The reaction N (adatom) + As (top layer) → N (top layer) + As (adatom) (incorporation of an adatom) on clean Si(001)-2×1 terminated by a monolayer of As (2.36 nm² slab cell) was studied in r2SCAN+rVV10 (remark: not checked against measurements), where its incorporation energy ΔE (exothermic negative) equals -1.09 eV.
Within RPBE//r2SCAN+rVV10, the reaction Sn (adatom) + Al (top layer) → Sn (top layer) + Al (adatom) (incorporation of an adatom) on clean AlAs(110) (1.36 nm² cell) (remark: not checked against measurements) is found to have an incorporation reaction energy, < 0 if favourable of 0.32 eV.